Calculated properties

Compound, Symmetry, Case, Method, Remark, WF [eV]
TaCo, Cmcm, "(110) slab, thickness t = 4.2 Å", PBEsol, -, 4.13
Y4CoPd, C2/c, "(110) slab, thickness t = 12.7 Å", r2SCAN+rVV10, -, 3.32
HfTi2N, Cmmm, "(100) slab, thickness t = 4.6 Å", HSE06, -, 4.34
BaCd2, Imma, "(110) slab, thickness t = 11.0 Å", MS0, -, 2.85
L12 TaIr3, -, "(311) slab, thickness t = 3.5 Å", PBEsol, -, 4.77
Sc2RuSn, -, "thin film exposing the (110) face, ca. 9 Å thick, in the ordered crystal's own setting", HSE06, -, 3.94
BaPd2SnSb, P21/m, "(010) slab, thickness t = 4.7 Å", WC, -, 3.35
LaIrAl, Pnma, "(010) slab, thickness t = 8.5 Å", HSE06, -, 2.78
Pt2AuCu, R-3m, "(10-10) slab, thickness t = 8.0 Å", PBEsol, -, 5.35
Cu3Si2, R-3m, "(10-11) slab, thickness t = 4.6 Å", PBEsol, -, 4.34
BaAgZn2, R3m, "(11-20) slab, thickness t = 11.2 Å", r²SCAN, -, 2.98
CoAuCu4Sn6, P-3m1, "(10-10) slab, thickness t = 10.6 Å", PBEsol, -, 4.33
ordered In0.5Ga0.5O, R-3m, "(10-10) slab, thickness t = 4.3 Å", LDA, doubtful, 5.03
IrCo5Al6, Cmmm, "(010) surface, 6.1 Å film", HISS, -, 4.63
CoCuAl2, Fm-3m, "(110) surface, 6.1 Å film", MVS, -, 4.73
MgMnRhPt, F-43m, "(110) slab, thickness t = 6.5 Å", PBEsol, -, 4.47